{"formula": "InAl₃As₄", "sg": "P4̄3m, No. 215", "case": "potassium substituting for aluminum, ordered alloy", "xc": "HSE", "minimum K–As interatomic distance in charge state +1 [Å]": 2.98, "K dopant offset from the lattice site at q = +1 [Å]": 0.77, "minimum K–As interatomic distance in charge state 0 [Å]": 2.93, "K dopant offset from the lattice site at q = 0 [Å]": 0.79, "minimum K–As interatomic distance in charge state -1 [Å]": 2.86, "K dopant offset from the lattice site at q = -1 [Å]": 0.63}